First-principles data

Compound & Space group & System & Theory & Remark & Result \\
\hline
2×1-reconstructed Ge(100) with SH and H sharing each dimer and no alternation of the SH side along the row & - & reaction S-H* + Hf(NMe2)4 → S-Hf(NMe2)3* + HNMe2 (first ligand exchange), 1.28 nm² cell & ωB97M-V//r2SCAN+rVV10 & r2SCAN+rVV10 missed its lab check on barriers; a barrierless path may exist; the reference surface relaxed to a lower form & forward reaction barrier from the adsorbed state 0.14 eV; ΔE$_{TS}$ with reactants at infinite separation as reference -0.55 eV; reverse activation energy from the adsorbed products 1.08 eV; energetic span δE, max(E$_{j}$ − E$_{i}$) with state j after state i, desorption included 0.49 eV \\
alpha-quartz SiO2 & P3221 & Be on Si's site, charge -1, spin 1/2, about C1 symmetry, nucleus: Be with 4 O at 1.55 to 1.65 Å, part of the defect, 1.65 Å from the atom with the most spin & HSE06 & - & A$_{iso}$(⁹Be) 3.99 MHz; ⁹Be dipolar HFC constant A$_{dip}$ (A∥ = A$_{iso}$ + 2A_dip) 0.98 MHz; C$_{Q}$(⁹Be) 0.89 MHz; EFG asymmetry parameter η 0.76; spin-up minus spin-down electron count in the atom's Voronoi cell -0.011 electrons; s-orbital spin population in the atom's PAW sphere -0.003 electrons \\
gas-phase reaction In(MeCp) → In + MeCp & - & - & a collision-limit estimate on CCSD(T)//PBE0-D3(BJ) & not checked against measurements; spin-orbit coupling is treated only roughly & log10 of the upper-bound first-order rate constant (s⁻¹) in the high-pressure limit at 200 °C -16.6; log10 of the upper-bound first-order rate constant (s⁻¹) in the high-pressure limit at 300 °C -10.8; log10 of the upper-bound first-order rate constant (s⁻¹) in the high-pressure limit at 400 °C -6.7 \\
Pt in place of one Nb atom in the top plane of the Nb(110) surface & - & - & rev-vdW-DF2 & this method missed its lab check on pure metals & ΔE$_{sub}$ (Pt from Pt(s), Nb to Nb(s)) -1.76 eV; E$_{segr}$ from a like site at 4.6 Å depth to this site (negative if exothermic) 0.16 eV \\